Computed values

## tetragonal KTaWN4 (No. 82)
r2SCAN+rVV10 results
theoretical band gap: 2.2 eV